Simulation summary

(101) Nb₄CrSi₃ surface (space group I4/mcm), 8.8 Å thick film
functional: PBEsol
work function: 4.20 eV

(001) LaNiCu₂ surface (space group P1̄), 12.0 Å thick film
functional: GAM
work function: 3.65 eV

(001) NbV₂Ga₂ surface (space group C2/m), 14.5 Å thick film
functional: r²SCAN-L
remark: doubtful: the cells may be in different spin or electronic states, so their differences needn't come from the stated change
work function: 3.47 eV

(101̄0) HfRhAs surface (space group P6̄2m), 17.2 Å thick film
functional: PBEsol
work function: 3.75 eV

TaPt5 (space group Cmmm), (010) surface, 11.8 Å film
functional: HSE06
work function: 4.86 eV

Nb2IrPd, (110) film, about 8 Å thick, with Ta for the outermost Nb
functional: vdW-DF2
work function: 4.08 eV

(112̄0) InBiTe₂ surface (space group R3̄m), 6.7 Å thick film
functional: r2SCAN
remark: doubtful
work function: 4.17 eV

(110) Ca₃PbH₂ surface (space group Cmcm), 6.9 Å thick film
functional: PBEsol
remark: doubtful
work function: 2.98 eV

CaTl3 (space group Pm-3m), (111) surface, 22.0 Å film
functional: HISS
work function: 3.64 eV

(100) V₅Al₃ surface (space group I4̄m2), 7.4 Å thick film
functional: PBEsol
work function: 4.56 eV

(110) Zr₂NbPd surface (space group P4/mmm), 7.1 Å thick film
functional: PBEsol
work function: 4.15 eV

(100) VRh surface (space group Cmmm), 17.3 Å thick film
functional: vdW-DF
work function: 4.19 eV

(010) ordered Cs₀.₇₅Na₀.₂₅Te surface (space group Immm), 16.1 Å thick film
functional: r²SCAN+D3(BJ)
work function: 3.50 eV

(100) Au₅Cu surface (space group Cmmm), 9.8 Å thick film
functional: r²SCAN+D3(BJ)-ATM
work function: 4.93 eV

(001) LaRh₄Sn₆ surface (space group I4̄2m), 4.8 Å thick film
functional: PBEsol
work function: 4.52 eV

TiMnSb (space group P4/nmm), (100) surface, 8.1 Å film
functional: BLYP
remark: doubtful
work function: 3.35 eV